According to hybrid DFT (HSE06), interstitial O near the interfaces of SiO2 on 4H-SiC(0001) and (000-1) (2.2 Å into the 4H-SiC from interface 2, the C face, (000-1), of 4H-SiC against SiO2, bonded to 3 Si at charge +2, bonded to 1 C + 2 Si at charge -2) (remark: one site in one model; a metastable level; involves a charge that breaks a bond of the interface's own; this method missed its lab check) has a trap energy ET − EV for the 0/-1 transition, with EV of 4H-SiC of 2.98 eV, a 0/-1 transition level below the CBM of 4H-SiC of 0.15 eV, an ε(0/-1) − E_VBM, a-SiO2 of 5.36 eV, an energy from the 0/-1 transition level up to the amorphous SiO2 CBM of 2.11 eV, a trap energy ET − EV for the -1/-2 transition, with EV of 4H-SiC of 2.96 eV and a -1/-2 transition level below the CBM of 4H-SiC of 0.17 eV.